Calculated properties

| Crystal | Symmetry | Method | Lattice constant a [Å] | Lattice constant b [Å] | Lattice constant c [Å] | Β of the conventional cell [°] |
|---|---|---|---|---|---|---|
| monoclinic Li2AgCrF6 | P2_1/c, no. 14 | PBE+U | 5.445 | 5.317 | 9.877 | 120.9 |